compound, system, functional, remark, result
amorphous In-Ga oxide (In:Ga = 3:1), "O atom (bonded to 2 In and 1 Ga at 1.86 to 2.20 Å), defect-free, quenched sample 1", HSE06 on r2SCAN geometries, such values missed their lab check; a learned potential made the glass, ¹⁷O quadrupole coupling constant (C_Q) 5.50 MHz
a-InGaZnO4 model prepared by cooling at 3 K/ps, "O atom (bonded to 2 In and 2 Zn; 3.95 Å from the defect) at interstitial H (charge -1; as a hydroxyl; nearest metals Ga at 2.4 Å, In at 2.5 Å, In at 2.8 Å, In at 3.2 Å and Zn at 3.3 Å)", HSE06 on r2SCAN geometries, "such values missed their lab check; a learned potential made the glass; it may ionize in a larger cell; metals trap two of the electrons, and in HSE06 such forms are almost never as stable as charge +1; includes a lasting rearrangement of the glass", ¹⁷O quadrupole coupling constant (C_Q) 1.27 MHz
amorphous oxide of In and Zn in the atomic ratio 2:1, "O atom (bonded to 3 In and 1 Zn at 1.95 to 2.55 Å), quenched, defect-free, sample ID 2", HSE06 on r2SCAN geometries, such values missed their lab check; a learned potential made the glass, ¹⁷O quadrupole coupling constant (C_Q) 2.63 MHz
amorphous In-Ga-Zn-O (In:Ga:Zn = 4:2:3), "O atom (bonded to 3 In at 2.07 to 2.16 Å), quenched, defect-free, sample ID 6", LAK on r2SCAN geometries, such values missed their lab check; a learned potential made the glass, ¹⁷O quadrupole coupling constant (C_Q) 4.55 MHz
amorphous In-Ga-Zn-O (In:Ga:Zn = 5:1:3), "O atom (bonded to 2 In and 2 Zn; 3.74 Å from the defect) at an O vacancy holding one H (charge -1; as H on metal; the missing O was bonded to 1 Ga and 2 Zn; nearest metals In at 1.6 Å, In at 1.8 Å, Zn at 1.9 Å, Zn at 3.5 Å and In at 3.6 Å)", HSE06 on r2SCAN geometries, "such values missed their lab check; a learned potential made the glass; it may ionize in a larger cell; metals trap two of the electrons, and in HSE06 such forms are almost never as stable as charge +1", ¹⁷O quadrupole coupling constant (C_Q) -1.71 MHz
amorphous In-Ga oxide (In:Ga = 2:1), "O atom (bonded to 3 In and 1 Ga; 2.69 Å from the defect) at interstitial H (charge -1; as a hydroxyl; nearest metals In at 2.4 Å, In at 2.6 Å, In at 2.7 Å, In at 2.8 Å and Ga at 3.1 Å)", HSE06 on r2SCAN geometries, "such values missed their lab check; a learned potential made the glass; metals trap two of the electrons, and in HSE06 such forms are almost never as stable as charge +1; the sign means little, as η is near 1", ¹⁷O quadrupole coupling constant (C_Q) -1.12 MHz
amorphous oxide of Ga and Zn in the atomic ratio 1:2, "O atom (bonded to 2 Ga and 1 Zn at 1.80 to 2.30 Å), quenched, defect-free, sample ID 1", LAK on r2SCAN geometries, such values missed their lab check; a learned potential made the glass, ¹⁷O quadrupole coupling constant (C_Q) -4.24 MHz
amorphous oxide of Ga and Zn in the atomic ratio 1:1, "O atom (bonded to 1 Ga and 3 Zn at 1.90 to 2.22 Å), quenched, defect-free, sample ID 1", HSE06 on r2SCAN geometries, such values missed their lab check; a learned potential made the glass, ¹⁷O quadrupole coupling constant (C_Q) -3.45 MHz
amorphous In-Ga-Zn-O (In:Ga:Zn = 1:3:6), "O atom (bonded to 1 In, 1 Ga and 2 Zn; 3.84 Å from the defect) at interstitial H (charge -1; as a hydroxyl; nearest metals Zn at 2.5 Å, Zn at 2.6 Å, Zn at 2.7 Å, Ga at 2.8 Å and Ga at 2.8 Å)", r2SCAN, "such values missed their lab check; a learned potential made the glass; metals trap two of the electrons, and in HSE06 such forms are almost never as stable as charge +1; the sign means little, as η is near 1", ¹⁷O quadrupole coupling constant (C_Q) -3.47 MHz; asymmetry parameter η of the electric field gradient tensor 0.96
amorphous oxide of In and Ga in the atomic ratio 1:2, "O atom (bonded to 2 In and 1 Ga; 2.41 Å from the defect) at interstitial H (charge -1; as a hydroxyl; nearest metals Ga at 2.4 Å, In at 2.5 Å, In at 2.8 Å, Ga at 2.9 Å and Ga at 3.0 Å)", HSE06 on r2SCAN geometries, "such values missed their lab check; a learned potential made the glass; it may ionize in a larger cell; metals trap two of the electrons, and in HSE06 such forms are almost never as stable as charge +1", ¹⁷O quadrupole coupling constant (C_Q) 5.53 MHz
amorphous In-Ga-Zn-O (In:Ga:Zn = 3:1:2), "O atom (bonded to 3 In and 1 Zn; 3.75 Å from the defect) at interstitial H (charge +1; as a hydroxyl; nearest metals In at 2.6 Å, In at 2.6 Å, In at 2.7 Å, In at 3.1 Å and In at 3.3 Å)", HSE06 on r2SCAN geometries, such values missed their lab check; a learned potential made the glass, ¹⁷O quadrupole coupling constant (C_Q) -1.64 MHz
Ga2O3 (amorphous), "O atom (bonded to 4 Ga at 1.96 to 2.28 Å), quenched, defect-free, sample ID 1", HSE06 on r2SCAN geometries, such values missed their lab check; a learned potential made the glass, ¹⁷O quadrupole coupling constant (C_Q) 2.59 MHz
amorphous In-Ga-Zn-O (In:Ga:Zn = 1:4:1), "O atom (bonded to 2 In and 2 Ga; 3.34 Å from the defect) at interstitial H (charge +1; as a hydroxyl; nearest metals Ga at 2.5 Å, Ga at 2.5 Å, Ga at 2.7 Å, Ga at 2.7 Å and Ga at 2.8 Å)", r2SCAN, "such values missed their lab check; a learned potential made the glass; the sign means little, as η is near 1", ¹⁷O quadrupole coupling constant (C_Q) 2.00 MHz; asymmetry parameter η of the electric field gradient tensor 0.90
amorphous oxide of In and Ga in the atomic ratio 1:1, "O atom (bonded to 1 In and 2 Ga; to 2 In and 2 Ga without the defect; 2.47 Å from the defect) at an O vacancy holding two H (charge 0; as two H on metals; the missing O was bonded to 1 In and 2 Ga; nearest metals Ga at 1.8 Å, In at 2.1 Å, Ga at 2.9 Å, Ga at 3.0 Å and Ga at 3.3 Å)", r2SCAN, such values missed their lab check; a learned potential made the glass; includes a lasting rearrangement of the glass, ¹⁷O quadrupole coupling constant (C_Q) 5.28 MHz; asymmetry parameter η of the electric field gradient tensor 0.53
amorphous In-Ga-Zn-O (In:Ga:Zn = 5:1:6), "O atom (neighbours Ga at 1.86 Å (which has 4 O), In at 2.12 Å (5 O), In at 2.28 Å (6 O), In at 2.47 Å (5 O); 2.33 Å from the defect) at interstitial H (charge -1; as H on metal; nearest metals In at 1.9 Å, Zn at 1.9 Å, Zn at 2.4 Å, In at 2.5 Å and Ga at 3.2 Å)", HSE06 on r2SCAN geometries, such values missed their lab check; a learned potential made the glass; usually not the lowest form at this charge, ¹⁷O quadrupole coupling constant (C_Q) 4.81 MHz; asymmetry parameter η of the electric field gradient tensor 0.35
amorphous oxide of Ga and Zn in the atomic ratio 1:5, "O atom (bonded to 4 Zn; to 3 Zn without the defect; 2.79 Å from the defect) at an O vacancy holding two H (charge 0; as two H on metals; the missing O was bonded to 2 Ga and 1 Zn; nearest metals Ga at 1.7 Å, Zn at 1.9 Å, Ga at 2.9 Å, Zn at 3.4 Å and Zn at 3.6 Å)", HSE06 on r2SCAN geometries, such values missed their lab check; a learned potential made the glass; includes a lasting rearrangement of the glass, ¹⁷O quadrupole coupling constant (C_Q) 2.88 MHz